First-principles data

Formula, System, Functional, Remark, Result
*AlH2(CH3) → *AlH(CH3) + *H on the Al/Ni-terminated NiAl(110) facet, -, optB88-vdW//rev-vdW-DF2, the same calculation in rev-vdW-DF2 missed its lab check, "intrinsic activation energy of the surface step, from the adsorbed reactant 0.10 eV; TS energy vs. gas-phase reactant -1.97 eV"
monoclinic gallium(III) oxide, "H_i–Li_Ga complex, most favourable atomic arrangement for each defect charge", DD-r²SCAN, the supercell may bias an open shell's anisotropy; not checked against measurements, "lowest principal value of the force dipole tensor at defect charge q = 0 (positive when it dilates the crystal) -1.5 eV; middle principal value of the elastic dipole tensor P_ij at q = 0 (positive = expands the crystal) 2.2 eV; P_1 in the 0 charge state (elastic dipole principal values ordered P_1 ≥ P_2 ≥ P_3, positive for dilatation of the crystal) 6.9 eV"
O_i in an m-ZrO2(010) stack between TiN(001) electrodes with 5.5 O/nm² in excess, "1.8 Å from the outermost electrode layer at interface 2, areal density 9.2×10¹³ cm⁻²", LAK, one site in one model; the defect moves or rebonds away from this site; includes a wider rearrangement of the stack; not checked against measurements, "formation energy with E_F at the electrode Fermi level, relative to O2 molecules -1.95 eV"
reaction MoOCl4(g) + Si2Cl6(g) → MoO(SiCl3)Cl3(g) + SiCl4(g), -, transition-state theory with Eckart tunneling on ωB97M-V//ωB97X-D3(BJ), not checked against measurements, log10 k_HPL at 100 °C (k in cm³/molecule/s) -42.5; log10 k_HPL at 200 °C (k in cm³/molecule/s) -36.9; log10 k_HPL at 300 °C (k in cm³/molecule/s) -33.2; log10 k_HPL at 400 °C (k in cm³/molecule/s) -30.5